DFT results

compound, system, theory, remark, ΔE_ads before reaction (negative if bound) [eV], reaction energy from separated reactants to product [eV], "reaction energy ΔE, separated reactants → product, at the most favorable site found [eV]"
"alpha-cristobalite SiO2 (101) surface, single silanol coverage 4.9 /nm²", "reaction O-SiH2(NHtBu)* + O3 → O-SiH(NHtBu)(OOOH)* (oxidant's insertion; following O-H* + SiH2(NHtBu)2 → O-SiH2(NHtBu)* + tBuNH2; the grafted Si is bonded to one O of the surface), slab model with a 1.63 nm² lateral cell", r2SCAN+rVV10, not checked against measurements, -0.33, -3.78, -3.99